Task: estimate the r2SCAN+D4 result for Br2 Cd1 Ga2 Ge2 Te2 (space group P3̄m1).
Answer: theoretical Kane energy EP of the lowest direct interband transition 1.49 eV and theoretical absorption onset relative to the band gap 0.23 eV

Task: estimate the DFT-r2SCAN result for Ba1 H1 Sn1 (space group P2₁/m) (gap: G0W0, wavelength: 1064, thickness: 500).
Answer: theoretical Kane energy EP of the lowest direct interband transition 0.02 eV

Q: What does DFT-r2SCAN give for Ge1 H1 Rb1 Si1 (space group Pmn2₁)?
A: The theoretical Kane energy EP of the lowest direct interband transition is 0.00 eV and the theoretical absorption onset relative to the band gap is 0.57 eV.

Q: What does r2SCAN+rVV10 give for B1 Mg2 N3 Zn1 (space group P6₃/mmc)?
A: The theoretical Kane energy EP of the lowest direct interband transition is 3.04 eV.